Q: What does r2SCAN+rVV10 give for Cs2InSb (Amm2)?
A: The average Bader charge of Cs is 0.68 e, the average Bader charge of In is -0.20 e and the average Bader charge of Sb is -1.17 e.

Task: estimate the r²SCAN result for Hf2Zr3In (Pmc2_1).
Answer: average Bader charge of Hf -0.15 e, average Bader charge of Zr 0.48 e and average Bader charge of In -1.15 e

Q: What does r²SCAN give for CuPtSnS4 (Imma)?
A: The average Bader charge of Cu is 0.57 e, the average Bader charge of Pt is 0.45 e, the average Bader charge of Sn is 1.64 e and the average Bader charge of S is -0.67 e.

Q: What does r²SCAN give for silver hexafluorosilicate (C2/m)?
A: The average Bader charge of Ag is 0.83 e, the average Bader charge of Si is 3.41 e and the average Bader charge of F is -0.85 e.

Task: estimate the r²SCAN result for Ti4VCo3 (Pmmm).
Answer: average Bader charge of Ti 1.16 e, average Bader charge of V -0.37 e and average Bader charge of Co -1.43 e

Task: estimate the r²SCAN result for Heusler ErPd2Sn.
Answer: average Bader charge of Er 1.64 e, average Bader charge of Pd -0.85 e and average Bader charge of Sn 0.06 e

Task: estimate the r2SCAN+rVV10 result for Tl3Ce2NpS6 (C2/m).
Answer: average Bader charge of Tl 0.59 e, average Bader charge of Ce 1.85 e, average Bader charge of Np 1.89 e and average Bader charge of S -1.23 e

Q: What does r2SCAN+rVV10 give for C18H17NO (P-1)?
A: The average Bader charge of C is 0.09 e, the average Bader charge of H is 0.06 e, the average Bader charge of O is -1.23 e and the average Bader charge of N is -1.30 e.